The Mg–Si complex (Mg_Si–Si_C) in 4H-CSi (4H polytype, charge -1, C3v symmetry, local vibrational mode: the 2nd highest of 4, mostly of atoms other than the defect's Mg, 2-fold degenerate, in a phonon gap) was studied in DFT-r2SCAN (remark: its lab check passed, but had no case like this), where its harmonic isotopic frequency shift on replacing ²⁴Mg with ²⁶Mg at the defect's Mg site equals -0.7 1/cm. a ferroelectric Pca2_1 Hf₀.₅Zr₀.₅O₂(001) film sandwiched between Ti-terminated TiN(111) electrodes under short-circuit conditions (thickness 8 cation planes, ordered alloy, NaCl-type TiN strained to the film, abrupt single-domain model, cubic fluorite as the polarization reference, top interface with 1/2 additional N per outermost cation, polarization down (away from the top)) was studied in LDA on r²SCAN+rVV10 geometries (remark: the same calculation in HSE06 missed its lab check; the film became distorted at an interface), where its electron barrier height for polarization directed toward the interface equals 0.27 eV. Sb at an Zr site in a-Ni₅₀Zr₅₀ (mean across local environments, one per site) was studied in DFT-r2SCAN (remark: not checked against measurements; a learned potential made the glass; only 2 sites gave a value), where its substitution energy with bulk Sb and bulk Zr as reference states equals -0.71 eV. An O atom (bonded to 1 In and 2 Ga; 3.66 Å from the defect) at an O vacancy with one H 3.7 Å away (charge -1; as H on metal; the missing O was bonded to 1 In, 1 Ga and 1 Zn; the metals nearest to the vacant site are In at 2.2 Å, In at 2.6 Å, Ga at 3.3 Å, Zn at 3.6 Å and Ga at 3.8 Å) in amorphous In-Ga-Zn oxide (In:Ga:Zn = 2:1:1) was studied in LAK on r²SCAN geometries (remark: such values missed their lab check; a learned potential made the glass; it may ionize in a larger cell; metals trap two of the electrons, and in HSE06 such forms are almost never as stable as charge +1; includes a lasting rearrangement of the glass), where its electric quadrupole coupling constant C_Q of the O-17 nucleus equals 5.10 MHz. Within r²SCAN + one-dimensional multiphonon theory with HSE06 coupling, the Li–F complex (Li_Ga–Fᵢ) in wurtzite GaN (spin state with total moment 1 μB for defect charge -2 and 0 μB for defect charge -3) (remark: the pair isn't bound at some charges; the carrier changes its orbital on the way; from an extrapolated curve; other routes probably dominate; such values missed their lab check badly, and real capture can be far faster) is found to have a direct multiphonon hole capture cross-section at room temperature, charge state -3 of 1.7e-17 cm². Within r²SCAN+rVV10, the band of the Ge-H stretch of GeH bonded to Ge and two Si (one mode per cell) at the reacting site before the step Si-H* + MoO2Cl2 → Si-MoO2Cl* + HCl on Si0.5Ge0.5(100)-(2×1), with one H on each dimer atom (1.2 nm² cell) (remark: not checked against measurements; one random arrangement of the alloy) is found to have an absolute IR intensity A per cell (E-field perpendicular to the surface) of 16 km/mol. Ni replacing Si at the (114)[11̄0] STGB in C11b WSi₂ (solute swapped for a Si atom 0.2 Å from the plane of the boundary, one per 0.82 nm² of boundary area) was studied in DFT-r2SCAN (remark: not checked against measurements), where its segregation energy from substitutional solution in the WSi₂ bulk (negative when the solute is bound) equals -1.98 eV. layered hexagonal (held flat) Al0.75Sc0.25N with Mg on 8.33% of the cation sites and Si on 8.33% of the cation sites (stress-free, one quasi-random Al28Sc12Si4Mg4N48 cell) was studied in HSE06 on r²SCAN+rVV10 geometries (remark: this method missed its lab check), where its theoretical VBM–CBM gap (counting any defect levels) equals 3.1 eV. Within r²SCAN+rVV10 with HSE06 band edges, Bi incorporated on the Se sublattice (Bi_Se) in Ge₄S₃Se (P1̄) (alloy with ordered site occupancies) (remark: a further charge may be stable; this method missed its lab check) is found to have a highest stable charge state of 0.00 e and a q_min (lowest stable charge state) of -1 e. Within TASK, S on As's site with added H near the interface of Al2O3 on As-terminated In0.5Ga0.5As(001) (distance from interface 1 4.0 Å, within In₀.₅Ga₀.₅As, upper (001) face ending in As and adjoining Al₂O₃) (remark: one site in one model; a metastable level in HSE06; its depth differs with its charge; the same calculation in HSE06 missed its lab check) is found to have a (+2/+1) charge transition level above the VBM of In₀.₅Ga₀.₅As of 0.70 eV. An ordered monolayer of the carboxylic acid C11H5F17O2 (R-COOH → RCOO* + H*, R = 1H,1H,2H,2H-perfluorodecyl, H* on a surface anion) on clean alpha-Al₂O₃ (11̄02) (grafting density 2.74 molecules/nm², 2 per simulation cell) was studied in r²SCAN+rVV10 on rev-vdW-DF2 geometries (remark: not checked against measurements), where its per-molecule reaction energy ΔE_r (from the uncoated surface and gaseous reactant, ΔE_r < 0 favorable) equals -4.08 eV. C at an interstitial site (Cᵢ) in zinc-blende InP (1×10^20 uncharged defects per cm³, each with 2 unpaired electrons) was studied in PBEsol (partly with r²SCAN force constants) + T-matrix and Boltzmann transport (remark: the same calculation in r2SCAN missed its lab check; leaves out scattering by the defect's spin or reorientation), where its mean phonon-defect scattering rate τ⁻¹ at a frequency of 0.5 THz equals 0.13 ns⁻¹, its mean phonon-defect scattering rate τ⁻¹ at a frequency of 1 THz equals 4.8 ns⁻¹, its mean phonon-defect scattering rate τ⁻¹ at a frequency of 1.5 THz equals 71 ns⁻¹, its mean phonon-defect scattering rate τ⁻¹ at a frequency of 2 THz equals 43 ns⁻¹ and its mean phonon-defect scattering rate τ⁻¹ at a frequency of 3 THz equals 54 ns⁻¹. gaseous GaCl(PH3) (name: chloro(phosphine)gallium) was studied in G0W0@ωB97X-D3(BJ)//ωB97X-D3(BJ) (remark: not checked against measurements), where its binding energy of occupied level 8, counted from the highest, with levels of like energy grouped equals 21.3 eV, its binding energy of occupied level 9, counted from the highest, with levels of like energy grouped equals 23.8 eV, its binding energy of occupied level 10, counted from the highest, with levels of like energy grouped equals 26.1 eV and its binding energy of occupied level 11, counted from the highest, with levels of like energy grouped equals 26.4 eV. CH₃I on Pt(111) was studied in detailed balance with unit sticking on rev-vdW-DF2 (remark: this method missed its lab check on binding energies), where its log10 of the rate constant for desorption in s⁻¹ at 200 °C equals 4.7, its log10 of the rate constant for desorption in s⁻¹ at 300 °C equals 6.5 and its log10 of the rate constant for desorption in s⁻¹ at 400 °C equals 7.7. a shorted capacitor of polar (Pca21) Hf0.5Zr0.5O2 (001) on Ti-ended TiN(111) and under Ta(110) (8 cation planes thick, ordered alloy, rock-salt TiN and bcc Ta strained to fit the film, abrupt single-domain model, polarization counted from cubic fluorite, at the bottom electrode) was studied in LDA on r²SCAN+rVV10 geometries (remark: the same calculation in r2SCAN+rVV10 missed its lab check; includes any change in the interface's bonding), where its switching-induced shift of the electron injection barrier (P away from minus toward the electrode) equals 0.48 eV. Within rev-vdW-DF2//r²SCAN+rVV10, the ligand transfer F* + BCl3 → Cl* + BFCl2, which hands Cl to a top Sn atom (originally bonded to 6 F; already with 1 Cl in place of as many F) on (001) surface of SnF₄ (surface unit cell of 1.65 nm²) (remark: not checked against measurements; the product has a lower form) is found to have a ΔE (separated reactants → separated products) of 0.59 eV and an energy change on desorption of the gaseous product of 0.43 eV. Within DFT-r2SCAN, an O atom (bonded to 3 In and 1 Zn; 3.79 Å from the defect) at interstitial H (charge +1; as a hydroxyl; nearest metals In at 2.6 Å, In at 2.7 Å, In at 2.8 Å, Zn at 3.0 Å and In at 3.1 Å) in amorphous In-Zn-O with In:Zn = 1:1 (remark: such values missed their lab check; a learned potential made the glass) is found to have an electric quadrupole coupling constant C_Q of the O-17 nucleus of -2.07 MHz and an EFG asymmetry parameter η of 0.69. Within harmonic transition-state theory on RPBE//rev-vdW-DF2, the splitting of adsorbed SiH₂I₂ into adsorbed SiH₂I and one iodine adatom on Si-terminated Mo₃Si(110) with silicon predeposited at an areal density of 8.9 atoms/nm² (1.35 nm² surface supercell) (remark: DFT didn't follow the whole path) is found to have a common logarithm of the rate constant of the back reaction in s⁻¹ per site, at 300 °C and unit coverages of -0.1 and a base-10 logarithm of the reactive sticking coefficient at 300 °C of -12.9. Within RPBE on r²SCAN geometries, Y incorporated on the Sc sublattice (Y_Sc) in Al₃Sc (Pm3̄m) (Δμ_i ≤ 0 and vacancy E_f ≥ 0 as the only bounds on the rich limits, no limits from other compounds) (remark: not checked against measurements) is found to have a solution energy of Y under Al-rich conditions, relative to bulk Y of -1.51 eV and a solution energy of Y under Sc-rich conditions, relative to bulk Y of 0.24 eV. The Mg–Y complex (Mg_Al–Y_Al) in wurtzite AlN (P6₃mc) (charge 0, spin 1/2, about Cs symmetry, nucleus: N with 2 Al at 1.87 to 1.88 Å, 1 Mg at 2.12 Å and 1 Y at 2.17 Å, with the most spin) was studied in DD-PBE0 on HSE06 geometries, where its ¹⁴N isotropic hyperfine coupling constant equals 22.4 MHz, its ¹⁴N anisotropic hyperfine constant b (A∥ = a + 2b) equals 33.5 MHz, its ¹⁴N NQCC equals 5.26 MHz and its N↑ − N↓ in the atom's Voronoi cell equals 0.710 electrons. aq. H₂SO₅ oxidation of SiH(GeH₃)₂-GeH₃ (Si-Ge bond, SiGe cluster model) (1 mol dm⁻³ preassociated etchant, 3 further water molecules treated explicitly, oxidation in one elementary step) was studied in PBE0-D3(BJ)/SMD//B3LYP-D4 (remark: this method missed its lab check; the change with temperature is unreliable; another saddle is lower in this method; ωB97M-V's barriers for Ge and SiGe are far above those from measured etch rates), where its log10 of the reaction rate per bond in 1/s from the Eyring equation at 80 °C with the preassociated etchant complex at 1 M equals -7.5 and its log10 of the reaction rate per bond in 1/s from the Eyring equation at 130 °C with the preassociated etchant complex at 1 M equals -6.2. Within DFT-PBEsol, (011)-twinned MnP-type NiSi with Ni replaced by Mn at the twin boundary (1.51 at/nm² of solute) (remark: the functionals differ on the solute's moment) is found to have a μ(Mn solute) of 0.45 μ_B. Within transition-state theory on r²SCAN+rVV10, the reaction Si-O + H2 → Si-H + H-O of one molecule with one Si-O bond in amorphous La2Si2O7 (at one 1.61 Å bond picked as typical, with the attacked Si bonded to 4 O, and the leaving O to 1 Si and 2 La at angles of 95° and 139° to the bond) (remark: not checked against measurements; a learned potential made the glass; other bonds change too; the search is unsure in glasses with a metal; includes the molecule's move from another atom, where it may react more easily; the attacked bond doesn't fully break; no tunnelling or back reaction) is found to have a log10 rate coefficient (s⁻¹, molecule already at the bond, 400 °C) of -4.1 and a log10 rate coefficient (s⁻¹, molecule already at the bond, 900 °C) of 3.0. Within DFT-HSE06, an O vacancy near the monoclinic-HfO₂(001)/amorphous-SiO₂ interface (0.6 Å into the a-SiO₂ from interface 1) (remark: one site in one model; shallow levels aren't counted) is found to have a stable charge q for E_F at the VBM of monoclinic HfO₂ of 2 e and a stable charge with the Fermi level at the CBM of monoclinic HfO₂ of -1 e.